DFT results

Q: What does DFT (r2SCAN) give for rhombohedral Ga4Br7 [R-3m, No. 166] (-0.75% isotropic strain within the (0001) plane)?
A: The strain component in the direction normal to (0001) is 0.220 %.

Q: What does DFT (PBE) give for hexagonal carborundum [P63mc, No. 186] (+0.8% isotropic strain within the (0001) plane)?
A: The strain component in the direction normal to (0001) is -0.149 %.

Q: What does DFT (PBEsol) give for wurtzite ZnO [P63mc] (-2.4% biaxial strain in the (0001) plane)?
A: The strain component in the direction normal to (0001) is 2.365 %.

Task: estimate the PBE+D3(BJ) result for Janus SnSSe [P3m1] (-0.75% biaxial strain in the (0001) plane).
Answer: strain component in the direction normal to (0001) 0.700 %

Task: estimate the DFT (PBEsol) result for hexagonal Cd2Hf [P63/mmc, No. 194] (+2% isotropic strain within the (0001) plane).
Answer: strain component in the direction normal to (0001) -1.527 %

Task: estimate the PBE+D3(BJ) result for trigonal Ga7InSe8 [P3m1, No. 156] (-1.5% isotropic strain within the (0001) plane).
Answer: strain component in the direction normal to (0001) 0.953 %

Q: What does DFT (PBE) give for trigonal Cd3S2Se [P3m1, No. 156] (+1.5% isotropic strain within the (0001) plane)?
A: The strain component in the direction normal to (0001) is -1.284 %.

Task: estimate the DFT (PBE) result for hexagonal Fe3Li2TeO8 [P63mc, No. 186] (+4.5% isotropic strain within the (0001) plane).
Answer: strain component in the direction normal to (0001) -3.048 %

Task: estimate the DFT (r2SCAN) result for hexagonal Mn2Ti [P63/mmc, No. 194] (-0.75% isotropic strain within the (0001) plane).
Answer: strain component in the direction normal to (0001) 0.749 %

Task: estimate the DFT (PBEsol) result for In3AlGa2P6 [P31m] (+1% biaxial strain in the (0001) plane).
Answer: strain component in the direction normal to (0001) -0.486 %

Q: What does DFT (PBE) give for Cd2AsCl [P3m1] (-1.2% biaxial strain in the (0001) plane)?
A: The strain component in the direction normal to (0001) is 1.315 %.

Task: estimate the DFT (PBEsol) result for wurtzite magnesium monosulfide [P63mc, No. 186] (-1.6% isotropic strain within the (0001) plane).
Answer: strain component in the direction normal to (0001) 1.718 %